Compound & Space group & System & Method & Energy difference ΔE with respect to the unstrained lattice [meV per atom] & Mean biaxial stress (tension positive) [GPa] \\
\hline
ZnCdSe2 & P-4m2, No. 115 & +3% biaxial strain in the (001) plane & DFT-PBEsol & 7.468 & 1.599 \\